We ran DFT-HSE06 on F on O's site next to N on O's site in bixbyite In2O3 in Ia-3 (charge +1, spin 1/2, about C1 symmetry, nucleus: In with 5 O at 2.17 to 2.21 Å and 1 N at 2.21 Å, 2.21 Å from the atom with the most spin) and found that its CQ(¹¹⁵In) is 167 MHz, its asymmetry parameter η is 0.78, its integrated spin magnetization in the atom's Voronoi volume is -0.003 electrons, its s-orbital spin population in the atom's PAW sphere is -0.006 electrons, its p contribution to the site's PAW-sphere spin magnetisation is -0.004 electrons and its d-projected spin magnetization within the atom's PAW sphere is 0.002 electrons.